First-principles data

Within WC, TaAg$_3$ (Pm$\bar{3}$m) is found to have a density of states within about 0.2 eV of the Fermi level of 1.868 states/eV per atom.
Within DFT-PBEsol, the (100) surface of ThCo$_2$Sn$_2$ (P4/nmm) (film thickness 8.8 Å) is found to have a density of states within about 0.2 eV of the Fermi level of 0.858 states/eV per atom and a largest spin moment on one atom of 0.000 μB.
A slab cut parallel to the (100) plane of ordered W$_{0.5}$Mo$_{0.5}$Si$_2$ (~8 Å slab cut parallel to {001} of the tetragonal parent structure, with As occupying the outermost Si sites) was studied in PBE+SOC, where its work function equals 4.75 eV.
The (11$\bar{2}$0) surface of TiCrC$_2$ (R$\bar{3}$m) (film thickness 5.9 Å) was studied in DFT (LDA) (remark: doubtful: it includes the strain energy of another functional's geometry), where its surface energy equals 3.33 J/m².